First-principles data

optPBE-vdW run on W3Te4S2 (P1) finished: volume per atom = 25 A^3/atom
PET-MAD-S 1.6 (machine-learned potential) run on K2CdSnS4 (I-42m), (110) plane strained biaxially by +1% finished: energy difference ΔE with respect to the unstrained lattice = 0.951 meV atom⁻¹, average in-plane stress (σ_xx + σ_yy)/2 (tensile > 0) = 0.613 GPa
SevenNet-l3i5 (machine-learned potential) run on ordered Zr3In0.5Ga0.5 (Pm-3) finished: Hill shear modulus = 23.72 GPa, Hill Young's modulus E_H = 65.22 GPa, elastic stiffness c11 = 135.2 GPa, elastic stiffness c12 = 62.46 GPa, elastic stiffness c44 = 17.71 GPa, Poisson's ratio (Hill) = 0.375
r²SCAN run on CaPd2Zn2 (I4/mmm) finished: crystal density = 6.819 g/cm^3, average nearest-neighbor distance = 2.654 Å, unit-cell edge length a = 4.094 Å, c-axis length = 11.15 Å, ⟨d_NN⟩ (Pd site, 5-fold coordination) = 2.543 Å
LDA run on W2Rh3Zn (P4/mmm) finished: DOS within ~0.2 eV of E_F = 0.503 states/eV per atom
optB88-vdW run on HfMoS4 (Pm) finished: volume per atom = 20 A^3/atom
r²SCAN run on Si4GeC3 (P-43m), (001) plane strained biaxially by +1.6% finished: crystal density = 3.551 g/cm^3, average nearest-neighbor distance = 2.007 Å, distance from carbon to the closest atom in its first coordination shell = 1.976 Å, d_max from C to its first coordination shell = 1.983 Å, out-of-plane strain ε_⊥ for the (001) orientation = -1.105 %
PET-OMat-S (machine-learned potential) run on TaCdAg (P4/nmm) (remark: doubtful: the cell is unstable against strain in DFT) finished: elastic stiffness c11 = 208.1 GPa, elastic stiffness c12 = 51.73 GPa, elastic stiffness c13 = 86.69 GPa, elastic stiffness c33 = 123.5 GPa, elastic stiffness c44 = 6.89 GPa
LDA run on BaGaSb (P3m1) finished: lowest zone-center optical phonon frequency (negative if imaginary) = 104.5 cm^-1
PET-OMat-S (machine-learned potential) run on BaIn5 (P6/mmm) finished: volume per atom = 31 A^3/atom
vdW-DF2 run on Ba3Lu2S6 (I4/mmm) finished: E_f = -2.4 eV/atom
r²SCAN run on In2Ga3BP6 (Pmm2) finished: volume per atom = 20 A^3/atom